Simulation summary

| crystal | space group | system | theory | remark | compression modulus [GPa] | observed |
|---|---|---|---|---|---|---|
| NbWAl10 | P312, #149 | superlattice period 1 + 1 | PET-MAD-S 1.6 (machine-learned potential) | - | 111 | - |
| PdNiGeSi | Pm | - | PET-OMat-S (machine-learned potential) | - | 135 | - |
| Fe2Co2PdPtNi2 | Pmmm | 1 + 1 superlattice | PET-OMat-S (machine-learned potential) | - | 181 | - |
| Hf2S2TeSe | P3m1 | 1 + 1 superlattice | PBE+D3(BJ) | - | 35 | - |
| ZrTaMo | Cmme, #67 | superlattice period 2 + 2 | EAM (force field) | doubtful: it relaxed to a cell whose proportions differ from the given one's by over 8% | 174 | - |
| BaSrNbTiO6 | P4/mmm | 2 + 2 superlattice | SevenNet-0 (machine-learned potential) | - | 159 | - |
| NaAgCl2 | P4/mmm | 1 + 1 superlattice | MACE-MPA-0 (machine-learned potential) | - | 31 | - |
| ordered Cd0.25Mg0.25Zn0.5Se0.5S0.5 | P-42m, #111 | superlattice period 2 + 2 | PET-MAD-S 1.6 (machine-learned potential) | - | 60 | - |
| MnFeCo2Pt2Ni2 | Pmmm, #47 | superlattice period 1 + 1 | PET-OMat-S (machine-learned potential) | - | 155 | - |
| Sc2Ag4MgAl | P4/mmm | 1 + 1 superlattice | PET-OMAD-S (machine-learned potential) | - | 87 | - |
| MgCdO2 | P-4m2 | - | WC | - | 108 | - |
| Zn4SSe2Te | I-42m | - | MACE-MPA-0 (machine-learned potential) | - | 56 | - |
| ordered Cd0.5Mg0.25Zn0.25O | P-4m2, #115 | superlattice period 1 + 1 | MACE-MPA-0 (machine-learned potential) | - | 102 | - |
| CuNiMnIn | P4/mmm, #123 | superlattice period 2 + 2 | PET-OMat-S (machine-learned potential) | - | 118 | - |
| W4S4Se3Te | Pm | - | PET-OMAD-S+D3(BJ) (machine-learned potential) | - | 79 | - |
| Ag5CuIn2 | Pmm2, #25 | - | PET-MAD-S 1.6 (machine-learned potential) | - | 82 | - |
| MgSn2I3Br3 | P-31m, #162 | superlattice period 2 + 2 | PET-OMat-S+D3(BJ) (machine-learned potential) | - | 30 | - |
| CoNiAg2Cu4 | P4/nmm | 2 + 2 superlattice | EAM (force field) | - | 118 | - |
| WGe2 (tungsten digermanide) | I4/mmm, #139 | - | PET-MAD-S 1.6 (machine-learned potential) | - | 171 | - |
| LiLaCdSbAs | Pmmm | 1 + 1 superlattice | PET-OMAD-S (machine-learned potential) | - | 52 | - |
| In3PAs2 | Imm2, #44 | - | PBE+D3 | - | 55 | - |
| HfZrNbNiSi4 | Pm, #6 | superlattice period 1 + 1 | PET-OMat-S (machine-learned potential) | - | 148 | - |
| B3 aluminum monophosphide | - | - | GFN1-xTB (tight binding) | - | 69 | bulk modulus 95 GPa |
| Li2Mg2BiAs | Pmm2 | 3 + 3 superlattice | PET-OMat-S (machine-learned potential) | - | 42 | - |